[DFT-r2SCAN] Hf4GeAs3 [P-3m1]: shear modulus = 78.6 GPa, Young's modulus = 197 GPa, Poisson ratio = 0.25, density = 10.6 g/cm³, hydrostatic bulk modulus = 131 GPa, universal anisotropy index = 0.66
[DFT-r2SCAN] Ir3Ni13 [Amm2]: shear modulus = 109 GPa, Young's modulus = 282 GPa, Poisson ratio = 0.30, density = 12.2 g/cm³, hydrostatic bulk modulus = 234 GPa, universal anisotropy index = 0.77
[DFT-r2SCAN] Pt6Ba2GeAs [R-3m]: shear modulus = 30.3 GPa, Young's modulus = 83.7 GPa, Poisson ratio = 0.38, density = 12.2 g/cm³, hydrostatic bulk modulus = 118 GPa, universal anisotropy index = 0.86
[DFT-r2SCAN] Y2Co2IrB6 [Cmmm]: shear modulus = 148 GPa, Young's modulus = 361 GPa, Poisson ratio = 0.22, density = 7.72 g/cm³, hydrostatic bulk modulus = 217 GPa, universal anisotropy index = 0.04
[r²SCAN+rVV10] WMoTe2Se2 [P-6m2]: shear modulus = 33.8 GPa, Young's modulus = 81.3 GPa, Poisson ratio = 0.20, density = 8.33 g/cm³, hydrostatic bulk modulus = 36.5 GPa, universal anisotropy index = 3.1
[DFT-r2SCAN] MnVCAs [P-3m1]: shear modulus = 97.5 GPa, Young's modulus = 241 GPa, Poisson ratio = 0.24, density = 6.76 g/cm³, hydrostatic bulk modulus = 154 GPa, universal anisotropy index = 0.27
[DFT-r2SCAN] Sr5Ge3 [I4/mcm]: shear modulus = 22.8 GPa, Young's modulus = 55.5 GPa, Poisson ratio = 0.22, density = 4.14 g/cm³, hydrostatic bulk modulus = 32.3 GPa, universal anisotropy index = 0.29
[r²SCAN+rVV10] VYSe4 [P-1]: shear modulus = 10.0 GPa, Young's modulus = 25.7 GPa, Poisson ratio = 0.29, density = 4.58 g/cm³, hydrostatic bulk modulus = 19.1 GPa, universal anisotropy index = 2.1
[DFT-r2SCAN] Be3(PO4)2·2H2O [C2/c]: shear modulus = 40.8 GPa, Young's modulus = 98.7 GPa, Poisson ratio = 0.21, density = 2.43 g/cm³, hydrostatic bulk modulus = 49.8 GPa, universal anisotropy index = 1.7
[DFT-r2SCAN] CoHfSi [Pnma]: shear modulus = 106 GPa, Young's modulus = 266 GPa, Poisson ratio = 0.26, density = 10.3 g/cm³, hydrostatic bulk modulus = 180 GPa, universal anisotropy index = 0.44
[DFT-r2SCAN] Cr3Si-type PtTa3: shear modulus = 109 GPa, Young's modulus = 284 GPa, Poisson ratio = 0.30, density = 17.8 g/cm³, hydrostatic bulk modulus = 240 GPa, universal anisotropy index = 0.66
[DFT-r2SCAN] BaSrSn4 [P2/m]: shear modulus = 21.8 GPa, Young's modulus = 54.8 GPa, Poisson ratio = 0.26, density = 5.61 g/cm³, hydrostatic bulk modulus = 36.7 GPa, universal anisotropy index = 1.8
[DFT-r2SCAN] In5FeZr [P4/mmm]: shear modulus = 36.9 GPa, Young's modulus = 95.9 GPa, Poisson ratio = 0.30, density = 7.97 g/cm³, hydrostatic bulk modulus = 79.6 GPa, universal anisotropy index = 0.11
[DFT-r2SCAN] AuNi2Se4 [P-1]: shear modulus = 10.6 GPa, Young's modulus = 28.7 GPa, Poisson ratio = 0.35, density = 6.85 g/cm³, hydrostatic bulk modulus = 12.8 GPa, universal anisotropy index = 15
[DFT-r2SCAN] RuAl3 [Cmcm]: shear modulus = 82.2 GPa, Young's modulus = 206 GPa, Poisson ratio = 0.25, density = 5.05 g/cm³, hydrostatic bulk modulus = 136 GPa, universal anisotropy index = 0.29
[DFT-r2SCAN] In4Mo [Im-3m]: shear modulus = 52.7 GPa, Young's modulus = 129 GPa, Poisson ratio = 0.22, density = 7.18 g/cm³, hydrostatic bulk modulus = 77.7 GPa, universal anisotropy index = 0.10
[DFT-r2SCAN] AlPt2Mg4Si [P-6m2]: shear modulus = 67.2 GPa, Young's modulus = 166 GPa, Poisson ratio = 0.23, density = 6.52 g/cm³, hydrostatic bulk modulus = 99.3 GPa, universal anisotropy index = 0.21
[DFT-r2SCAN] Nb2Ti3C4 [C2/m]: shear modulus = 149 GPa, Young's modulus = 365 GPa, Poisson ratio = 0.23, density = 5.98 g/cm³, hydrostatic bulk modulus = 221 GPa, universal anisotropy index = 0.12
[DFT-r2SCAN] W2AgCaO8 [P-1]: shear modulus = 41.9 GPa, Young's modulus = 107 GPa, Poisson ratio = 0.28, density = 6.85 g/cm³, hydrostatic bulk modulus = 64.9 GPa, universal anisotropy index = 2.7
[DFT-r2SCAN] Cu6Rh2Ni [P-1]: shear modulus = 66.4 GPa, Young's modulus = 178 GPa, Poisson ratio = 0.34, density = 9.97 g/cm³, hydrostatic bulk modulus = 189 GPa, universal anisotropy index = 1.9
[DFT-r2SCAN] AlMg2La8 [C2/m]: shear modulus = 15.0 GPa, Young's modulus = 38.9 GPa, Poisson ratio = 0.30, density = 5.32 g/cm³, hydrostatic bulk modulus = 31.9 GPa, universal anisotropy index = 2.6
[r²SCAN+rVV10] C16H26B2N2O8 [P1]: shear modulus = 8.0 GPa, Young's modulus = 20.7 GPa, Poisson ratio = 0.29, density = 1.47 g/cm³, hydrostatic bulk modulus = 14.1 GPa, universal anisotropy index = 4.5
[DFT-r2SCAN] Ta2Mn3Fe [R-3m]: shear modulus = 112 GPa, Young's modulus = 277 GPa, Poisson ratio = 0.24, density = 11.9 g/cm³, hydrostatic bulk modulus = 174 GPa, universal anisotropy index = 0.07
[DFT-r2SCAN] rock-salt AgCl: shear modulus = 8.4 GPa, Young's modulus = 23.8 GPa, Poisson ratio = 0.42, density = 5.58 g/cm³, hydrostatic bulk modulus = 50.5 GPa, universal anisotropy index = 1.2; vs lab value: shear modulus = 7.1 GPa, Young's modulus = 20 GPa, Poisson's ratio = 0.41 (cerargyrite), density = 5.59 g/cm³ (rock salt), bulk modulus = 44.1 GPa